Computed values

- rutile-structured TiO2, 50% of the full epitaxial strain for a SnO2 substrate applied to a (001) film, I-4 symmetry, ideal rutile axes ordered a ≤ b: r2SCAN+rVV10 (remark: this method missed its lab check; its symmetry isn't settled; r2SCAN+rVV10 missed a lab check of how strain shifts anatase's soft mode; undoped rutile TiO2 comes out much too soft) wavenumber of the soft transverse optical phonon polarised along a 105 cm⁻¹, wavenumber of the soft transverse optical phonon polarised along b 105 cm⁻¹, soft phonon frequency for polarization along c 121 cm⁻¹, soft-mode fraction of the ionic dielectric constant along a 0.35, Δε_soft/ε_ion along b 0.35, soft-mode dielectric strength normalised to the sum over all polar phonons (E ∥ c) 0.98
- perovskite SrTiO3 with 1 Al and 1 Ta both substituting for Ti per 8 formula units, cell relaxed to zero stress, most favorable configuration found, in space group Pm, pseudocubic coordinate system with a ≤ b ≤ c: r2SCAN+rVV10 (remark: this method missed its lab check; the cell is polar, so this may be a frozen ferroelectric's response; omits the quantum motion that keeps real SrTiO3 non-polar) wavenumber of the soft transverse optical phonon polarised along a 104 cm⁻¹, wavenumber of the soft transverse optical phonon polarised along b 103 cm⁻¹, soft phonon frequency for polarization along c 76 cm⁻¹, soft-mode fraction of the ionic dielectric constant along a 0.15, Δε_soft/ε_ion along b 0.19, soft-mode dielectric strength normalised to the sum over all polar phonons (E ∥ c) 0.93
- rutile-structured TiO2, (001)-oriented film under -0.5% epitaxial strain, P42/mnm symmetry, axes of the ideal rutile cell, a ≤ b: PBEsol (remark: the same calculation in r2SCAN+rVV10 missed its lab check; its symmetry isn't settled; r2SCAN+rVV10 missed a lab check of how strain shifts anatase's soft mode; undoped rutile TiO2 comes out much too soft) wavenumber of the soft transverse optical phonon polarised along a 98 cm⁻¹, wavenumber of the soft transverse optical phonon polarised along b 98 cm⁻¹, soft phonon frequency for polarization along c 71 cm⁻¹, soft-mode fraction of the ionic dielectric constant along a 0.99, Δε_soft/ε_ion along b 0.99, soft-mode dielectric strength normalised to the sum over all polar phonons (E ∥ c) 1
- rutile TiO2 with 2 Gd for Ti and 1 O vacancy in 12 formula units, lowest arrangement found, stress-free, space group P1, the ideal rutile cell's axes a ≤ b: r2SCAN+rVV10 (remark: this method missed its lab check; the rutile cell is partly reconstructed; the rutile cell can't hold a distortion that may lower it; the cell is polar, so this may be a frozen ferroelectric's response; undoped rutile TiO2 comes out much too soft) wavenumber of the soft transverse optical phonon polarised along a 248 cm⁻¹, wavenumber of the soft transverse optical phonon polarised along b 49 cm⁻¹, soft phonon frequency for polarization along c 49 cm⁻¹, soft-mode fraction of the ionic dielectric constant along a 0.11, Δε_soft/ε_ion along b 0.17, soft-mode dielectric strength normalised to the sum over all polar phonons (E ∥ c) 0.15
- anatase TiO2 co-doped with 1 Ga on Ti and 1 Cl on O sites per 8 formula units, lowest-energy configuration found, zero stress, space group P1, axes of the ideal anatase cell with a ≤ b: LDA (remark: the same calculation in r2SCAN+rVV10 missed its lab check) wavenumber of the soft transverse optical phonon polarised along a 306 cm⁻¹, wavenumber of the soft transverse optical phonon polarised along b 309 cm⁻¹, soft phonon frequency for polarization along c 414 cm⁻¹, soft-mode fraction of the ionic dielectric constant along a 0.15, Δε_soft/ε_ion along b 0.33, soft-mode dielectric strength normalised to the sum over all polar phonons (E ∥ c) 0.22
- LaLuO3 (perovskite), (001) film, -2% epitaxial strain, P21/m structure, pseudocubic cell with a ≤ b: r2SCAN+rVV10 (remark: this method missed its lab check; r2SCAN+rVV10 missed a lab check of how strain shifts anatase's soft mode) wavenumber of the soft transverse optical phonon polarised along a 137 cm⁻¹, wavenumber of the soft transverse optical phonon polarised along b 78 cm⁻¹, soft phonon frequency for polarization along c 77 cm⁻¹, soft-mode fraction of the ionic dielectric constant along a 0.18, Δε_soft/ε_ion along b 0.12, soft-mode dielectric strength normalised to the sum over all polar phonons (E ∥ c) 0.15
- anatase (TiO2)_8 containing 3 substitutional Te at Ti positions, one SQS supercell relaxed to zero stress, P1 symmetry, parent anatase axes, a ≤ b: PBEsol (remark: the same calculation in r2SCAN+rVV10 missed its lab check; the anatase cell is partly reconstructed; the cell is polar, so this may be a frozen ferroelectric's response) wavenumber of the soft transverse optical phonon polarised along a 239 cm⁻¹, wavenumber of the soft transverse optical phonon polarised along b 143 cm⁻¹, soft phonon frequency for polarization along c 40 cm⁻¹, soft-mode fraction of the ionic dielectric constant along a 0.08, Δε_soft/ε_ion along b 0.10, soft-mode dielectric strength normalised to the sum over all polar phonons (E ∥ c) 0.23
- Ge-substituted perovskite CaTiO3 (1 Ge on Ti sites per 8 formula units), unstressed P-1 structure, pseudo-cubic axes ordered a ≤ b ≤ c: r2SCAN+rVV10 (remark: this method missed its lab check) wavenumber of the soft transverse optical phonon polarised along a 86 cm⁻¹, wavenumber of the soft transverse optical phonon polarised along b 86 cm⁻¹, soft phonon frequency for polarization along c 82 cm⁻¹, soft-mode fraction of the ionic dielectric constant along a 0.13, Δε_soft/ε_ion along b 0.41, soft-mode dielectric strength normalised to the sum over all polar phonons (E ∥ c) 0.59
- perovskite SrTiO3 with 1 La and 1 Li both substituting for Sr per 4 formula units, minimum-energy configuration among those sampled, fully optimized, Cm symmetry, a ≤ b ≤ c in pseudocubic notation: r2SCAN+rVV10 (remark: this method missed its lab check; the cell is polar, so this may be a frozen ferroelectric's response; omits the quantum motion that keeps real SrTiO3 non-polar) wavenumber of the soft transverse optical phonon polarised along a 106 cm⁻¹, wavenumber of the soft transverse optical phonon polarised along b 156 cm⁻¹, soft phonon frequency for polarization along c 156 cm⁻¹, soft-mode fraction of the ionic dielectric constant along a 0.13, Δε_soft/ε_ion along b 0.22, soft-mode dielectric strength normalised to the sum over all polar phonons (E ∥ c) 0.11
- (Y, Cl) co-doped rutile TiO2 with 1 Y replacing Ti and 1 Cl replacing O in 8 formula units, most stable of the configurations tested, unstressed, monoclinic Cm, axes as in ideal rutile with a ≤ b: PBEsol (remark: the same calculation in r2SCAN+rVV10 missed its lab check; the cell is polar, so this may be a frozen ferroelectric's response; undoped rutile TiO2 comes out much too soft) wavenumber of the soft transverse optical phonon polarised along a 58 cm⁻¹, wavenumber of the soft transverse optical phonon polarised along b 58 cm⁻¹, soft phonon frequency for polarization along c 152 cm⁻¹, soft-mode fraction of the ionic dielectric constant along a 0.56, Δε_soft/ε_ion along b 0.51, soft-mode dielectric strength normalised to the sum over all polar phonons (E ∥ c) 0.13
- anatase TiO2 with scandium replacing 3 of the titanium atoms and 1 scandium interstitial in every 16 formula units, lowest-energy configuration found, zero stress, space group P1, axes of the ideal anatase cell with a ≤ b: LDA (remark: the same calculation in r2SCAN+rVV10 missed its lab check; the cell is polar, so this may be a frozen ferroelectric's response) wavenumber of the soft transverse optical phonon polarised along a 52 cm⁻¹, wavenumber of the soft transverse optical phonon polarised along b 40 cm⁻¹, soft phonon frequency for polarization along c 331 cm⁻¹, soft-mode fraction of the ionic dielectric constant along a 0.55, Δε_soft/ε_ion along b 0.29, soft-mode dielectric strength normalised to the sum over all polar phonons (E ∥ c) 0.11
- periodic stack of TiO2 and SnO2 (110) layers sharing one rutile lattice, alternating 1 and 3 cation layers, stress-free, space group Pm, axes of the ideal rutile cell with a ≤ b: r2SCAN+rVV10 (remark: this method missed its lab check; undoped rutile TiO2 comes out much too soft) wavenumber of the soft transverse optical phonon polarised along a 245 cm⁻¹, wavenumber of the soft transverse optical phonon polarised along b 245 cm⁻¹, soft phonon frequency for polarization along c 68 cm⁻¹, soft-mode fraction of the ionic dielectric constant along a 0.25, Δε_soft/ε_ion along b 0.25, soft-mode dielectric strength normalised to the sum over all polar phonons (E ∥ c) 0.42
- CaZrO3 (perovskite), (110) epilayer, +2% equibiaxial strain, Pnma, pseudocubic axes chosen so that a ≤ b: LDA (remark: the same calculation in r2SCAN+rVV10 missed its lab check; r2SCAN+rVV10 missed a lab check of how strain shifts anatase's soft mode) wavenumber of the soft transverse optical phonon polarised along a 170 cm⁻¹, wavenumber of the soft transverse optical phonon polarised along b 170 cm⁻¹, soft phonon frequency for polarization along c 75 cm⁻¹, soft-mode fraction of the ionic dielectric constant along a 0.17, Δε_soft/ε_ion along b 0.17, soft-mode dielectric strength normalised to the sum over all polar phonons (E ∥ c) 0.72
- rutile TiO2 with 2 Ti replaced by Y and 1 oxygen vacancy in a supercell of 8 formula units, stress-free Imm2 phase, lowest-energy configuration sampled, parent rutile axes ordered a ≤ b: PBEsol (remark: the same calculation in r2SCAN+rVV10 missed its lab check; undoped rutile TiO2 comes out much too soft) wavenumber of the soft transverse optical phonon polarised along a 244 cm⁻¹, wavenumber of the soft transverse optical phonon polarised along b 244 cm⁻¹, soft phonon frequency for polarization along c 120 cm⁻¹, soft-mode fraction of the ionic dielectric constant along a 0.32, Δε_soft/ε_ion along b 0.32, soft-mode dielectric strength normalised to the sum over all polar phonons (E ∥ c) 0.27
- perovskite SrTiO3, (110) film at +2% biaxial strain, space group Cc, pseudocubic axes a ≤ b: r2SCAN+rVV10 (remark: this method missed its lab check; the cell is polar, so this may be a frozen ferroelectric's response; r2SCAN+rVV10 missed a lab check of how strain shifts anatase's soft mode; omits the quantum motion that keeps real SrTiO3 non-polar) wavenumber of the soft transverse optical phonon polarised along a 77 cm⁻¹, wavenumber of the soft transverse optical phonon polarised along b 77 cm⁻¹, soft phonon frequency for polarization along c 57 cm⁻¹, soft-mode fraction of the ionic dielectric constant along a 0.12, Δε_soft/ε_ion along b 0.12, soft-mode dielectric strength normalised to the sum over all polar phonons (E ∥ c) 0.18
- a (111) superlattice of perovskite SrTiO3 and CaZrO3, 2 and 2 cation planes in turn, stress-free, space group R3, pseudocubic axes a ≤ b ≤ c: PBEsol (remark: the same calculation in r2SCAN+rVV10 missed its lab check; the cell is polar, so this may be a frozen ferroelectric's response; omits the quantum motion that keeps real SrTiO3 non-polar) wavenumber of the soft transverse optical phonon polarised along a 187 cm⁻¹, wavenumber of the soft transverse optical phonon polarised along b 216 cm⁻¹, soft phonon frequency for polarization along c 210 cm⁻¹, soft-mode fraction of the ionic dielectric constant along a 0.10, Δε_soft/ε_ion along b 0.10, soft-mode dielectric strength normalised to the sum over all polar phonons (E ∥ c) 0.14
- Ruddlesden-Popper form of Sr2TiO4, unstressed I4/mmm phase, ideal Ruddlesden-Popper setting with a ≤ b: r2SCAN+rVV10 (remark: this method missed its lab check) wavenumber of the soft transverse optical phonon polarised along a 145 cm⁻¹, wavenumber of the soft transverse optical phonon polarised along b 145 cm⁻¹, soft phonon frequency for polarization along c 221 cm⁻¹, soft-mode fraction of the ionic dielectric constant along a 0.76, Δε_soft/ε_ion along b 0.76, soft-mode dielectric strength normalised to the sum over all polar phonons (E ∥ c) 0.30
- 4-formula-unit perovskite SrTiO3 cell containing 1 Sc in place of Ti and 1 H on interstitial sites, most favorable arrangement found, cell and ions relaxed, space group P1, referred to pseudo-cubic axes a ≤ b ≤ c: PBEsol (remark: the same calculation in r2SCAN+rVV10 missed its lab check; the cell is polar, so this may be a frozen ferroelectric's response; omits the quantum motion that keeps real SrTiO3 non-polar) wavenumber of the soft transverse optical phonon polarised along a 106 cm⁻¹, wavenumber of the soft transverse optical phonon polarised along b 57 cm⁻¹, soft phonon frequency for polarization along c 182 cm⁻¹, soft-mode fraction of the ionic dielectric constant along a 0.13, Δε_soft/ε_ion along b 0.95, soft-mode dielectric strength normalised to the sum over all polar phonons (E ∥ c) 0.21
- perovskite BaTiO3 with 2 Ca for Ba in 8 formula units, one quasi-random cell, stress-free, space group P4mm, pseudocubic axes a ≤ b ≤ c: r2SCAN+rVV10 (remark: this method missed its lab check; the perovskite cell's tilts and polarity may come from its cation order; the cell is polar, so this may be a frozen ferroelectric's response) wavenumber of the soft transverse optical phonon polarised along a 52 cm⁻¹, wavenumber of the soft transverse optical phonon polarised along b 52 cm⁻¹, soft phonon frequency for polarization along c 171 cm⁻¹, soft-mode fraction of the ionic dielectric constant along a 0.99, Δε_soft/ε_ion along b 0.99, soft-mode dielectric strength normalised to the sum over all polar phonons (E ∥ c) 0.38
- anatase TiO2 with 4 Ta_Ti + 1 Ti vacancy per 12 f.u., lowest-energy configuration found, zero stress, space group P1, axes of the ideal anatase cell with a ≤ b: PBEsol (remark: the same calculation in r2SCAN+rVV10 missed its lab check) wavenumber of the soft transverse optical phonon polarised along a 223 cm⁻¹, wavenumber of the soft transverse optical phonon polarised along b 184 cm⁻¹, soft phonon frequency for polarization along c 296 cm⁻¹, soft-mode fraction of the ionic dielectric constant along a 0.15, Δε_soft/ε_ion along b 0.24, soft-mode dielectric strength normalised to the sum over all polar phonons (E ∥ c) 0.20
- anatase-type TiO2 with Ti-site co-doping by 4 Ga and 4 Ta per 8 formula units, most stable ordering identified (P2/c), optimized at zero stress, undistorted anatase axes labeled so that a ≤ b: r2SCAN+rVV10 (remark: this method missed its lab check) wavenumber of the soft transverse optical phonon polarised along a 276 cm⁻¹, wavenumber of the soft transverse optical phonon polarised along b 276 cm⁻¹, soft phonon frequency for polarization along c 276 cm⁻¹, soft-mode fraction of the ionic dielectric constant along a 0.25, Δε_soft/ε_ion along b 0.25, soft-mode dielectric strength normalised to the sum over all polar phonons (E ∥ c) 0.10
- rutile TiO2 with 1 Ge for Ti in 8 formula units, (110) film at -2% biaxial strain, space group C2/m, the ideal rutile cell's axes a ≤ b: LDA (remark: the same calculation in r2SCAN+rVV10 missed its lab check; for one orientation of the dopants; r2SCAN+rVV10 missed a lab check of how strain shifts anatase's soft mode; undoped rutile TiO2 comes out much too soft) wavenumber of the soft transverse optical phonon polarised along a 79 cm⁻¹, wavenumber of the soft transverse optical phonon polarised along b 79 cm⁻¹, soft phonon frequency for polarization along c 233 cm⁻¹, soft-mode fraction of the ionic dielectric constant along a 0.12, Δε_soft/ε_ion along b 0.12, soft-mode dielectric strength normalised to the sum over all polar phonons (E ∥ c) 0.21
- Sc-doped anatase TiO2 with 2 Sc on the Ti sublattice and 2 Li at interstitial sites per 8 f.u., most stable ordering identified (C2/m), optimized at zero stress, undistorted anatase axes labeled so that a ≤ b: LDA (remark: the same calculation in r2SCAN+rVV10 missed its lab check; functionals give different space groups) wavenumber of the soft transverse optical phonon polarised along a 81 cm⁻¹, wavenumber of the soft transverse optical phonon polarised along b 103 cm⁻¹, soft phonon frequency for polarization along c 355 cm⁻¹, soft-mode fraction of the ionic dielectric constant along a 0.11, Δε_soft/ε_ion along b 0.83, soft-mode dielectric strength normalised to the sum over all polar phonons (E ∥ c) 0.35
- BaSnO3 (perovskite), (001) film, +1% epitaxial strain, P4/mmm structure, pseudocubic cell with a ≤ b: r2SCAN+rVV10 (remark: this method missed its lab check; r2SCAN+rVV10 missed a lab check of how strain shifts anatase's soft mode) wavenumber of the soft transverse optical phonon polarised along a 130 cm⁻¹, wavenumber of the soft transverse optical phonon polarised along b 130 cm⁻¹, soft phonon frequency for polarization along c 131 cm⁻¹, soft-mode fraction of the ionic dielectric constant along a 0.36, Δε_soft/ε_ion along b 0.36, soft-mode dielectric strength normalised to the sum over all polar phonons (E ∥ c) 0.37
- Si-doped rutile TiO2 (1 Si replacing Ti in 8 formula units), (110) thin film strained to match SnO2 in plane, space group P1, a ≤ b in the ideal rutile setting: PBEsol (remark: the same calculation in r2SCAN+rVV10 missed its lab check; for one orientation of the dopants; the cell is polar, so this may be a frozen ferroelectric's response; r2SCAN+rVV10 missed a lab check of how strain shifts anatase's soft mode; undoped rutile TiO2 comes out much too soft) wavenumber of the soft transverse optical phonon polarised along a 76 cm⁻¹, wavenumber of the soft transverse optical phonon polarised along b 110 cm⁻¹, soft phonon frequency for polarization along c 76 cm⁻¹, soft-mode fraction of the ionic dielectric constant along a 0.20, Δε_soft/ε_ion along b 0.13, soft-mode dielectric strength normalised to the sum over all polar phonons (E ∥ c) 0.28
- rock-salt MgO with 2 Be for Mg in 16 formula units, lowest arrangement found, stress-free, space group Cc, pseudocubic axes a ≤ b ≤ c: r2SCAN+rVV10 (remark: this method missed its lab check) wavenumber of the soft transverse optical phonon polarised along a 410 cm⁻¹, wavenumber of the soft transverse optical phonon polarised along b 364 cm⁻¹, soft phonon frequency for polarization along c 368 cm⁻¹, soft-mode fraction of the ionic dielectric constant along a 0.32, Δε_soft/ε_ion along b 0.13, soft-mode dielectric strength normalised to the sum over all polar phonons (E ∥ c) 0.14
- SrZrO3 (perovskite), (001) film, -3% epitaxial strain, P21/m structure, pseudocubic cell with a ≤ b: PBEsol (remark: the same calculation in r2SCAN+rVV10 missed its lab check; r2SCAN+rVV10 missed a lab check of how strain shifts anatase's soft mode) wavenumber of the soft transverse optical phonon polarised along a 131 cm⁻¹, wavenumber of the soft transverse optical phonon polarised along b 141 cm⁻¹, soft phonon frequency for polarization along c 87 cm⁻¹, soft-mode fraction of the ionic dielectric constant along a 0.18, Δε_soft/ε_ion along b 0.15, soft-mode dielectric strength normalised to the sum over all polar phonons (E ∥ c) 0.30
- rutile-structured TiO2, (100) film clamped to the lattice of RhO2, space group Pnn2, the ideal rutile cell's axes: r2SCAN+rVV10 (remark: this method missed its lab check; the cell is polar, so this may be a frozen ferroelectric's response; r2SCAN+rVV10 missed a lab check of how strain shifts anatase's soft mode; undoped rutile TiO2 comes out much too soft) wavenumber of the soft transverse optical phonon polarised along a 148 cm⁻¹, wavenumber of the soft transverse optical phonon polarised along b 157 cm⁻¹, soft phonon frequency for polarization along c 190 cm⁻¹, soft-mode fraction of the ionic dielectric constant along a 0.96, Δε_soft/ε_ion along b 0.95, soft-mode dielectric strength normalised to the sum over all polar phonons (E ∥ c) 0.99
- Zr-substituted perovskite SrTiO3 (1 Zr on Ti sites per 4 formula units), coherently strained (001) film, biaxial ε_∥ = 0%, P1 symmetry, referred to pseudocubic axes with b ≥ a: r2SCAN+rVV10 (remark: this method missed its lab check; for one orientation of the dopants; the cell is polar, so this may be a frozen ferroelectric's response; r2SCAN+rVV10 missed a lab check of how strain shifts anatase's soft mode; omits the quantum motion that keeps real SrTiO3 non-polar) wavenumber of the soft transverse optical phonon polarised along a 97 cm⁻¹, wavenumber of the soft transverse optical phonon polarised along b 132 cm⁻¹, soft phonon frequency for polarization along c 55 cm⁻¹, soft-mode fraction of the ionic dielectric constant along a 0.14, Δε_soft/ε_ion along b 0.20, soft-mode dielectric strength normalised to the sum over all polar phonons (E ∥ c) 0.12
- periodic stack of TiO2 and ZrO2 (001) layers sharing one rutile lattice, space group I-4, 2 cation layers alternating with 2, stress-free, rutile prototype axes with b ≥ a: LDA (remark: the same calculation in r2SCAN+rVV10 missed its lab check; undoped rutile TiO2 comes out much too soft) wavenumber of the soft transverse optical phonon polarised along a 143 cm⁻¹, wavenumber of the soft transverse optical phonon polarised along b 143 cm⁻¹, soft phonon frequency for polarization along c 238 cm⁻¹, soft-mode fraction of the ionic dielectric constant along a 0.91, Δε_soft/ε_ion along b 0.91, soft-mode dielectric strength normalised to the sum over all polar phonons (E ∥ c) 0.21
- anatase-type TiO2 with Ti-site co-doping by 2 In and 1 Mo per 8 formula units, lowest-energy configuration found, zero stress, space group P1, axes of the ideal anatase cell with a ≤ b: r2SCAN+rVV10 (remark: this method missed its lab check; the cell is polar, so this may be a frozen ferroelectric's response) wavenumber of the soft transverse optical phonon polarised along a 153 cm⁻¹, wavenumber of the soft transverse optical phonon polarised along b 48 cm⁻¹, soft phonon frequency for polarization along c 380 cm⁻¹, soft-mode fraction of the ionic dielectric constant along a 0.10, Δε_soft/ε_ion along b 0.14, soft-mode dielectric strength normalised to the sum over all polar phonons (E ∥ c) 0.19
- perovskite-type BaTiO3 with 2 Ta on the Ti sublattice and 1 vacancy on the Ba sublattice per 8 formula units, minimum-energy configuration among those sampled, fully optimized, Cm symmetry, a ≤ b ≤ c in pseudocubic notation: PBEsol (remark: the same calculation in r2SCAN+rVV10 missed its lab check; the cell is polar, so this may be a frozen ferroelectric's response) wavenumber of the soft transverse optical phonon polarised along a 88 cm⁻¹, wavenumber of the soft transverse optical phonon polarised along b 88 cm⁻¹, soft phonon frequency for polarization along c 119 cm⁻¹, soft-mode fraction of the ionic dielectric constant along a 0.12, Δε_soft/ε_ion along b 0.12, soft-mode dielectric strength normalised to the sum over all polar phonons (E ∥ c) 0.21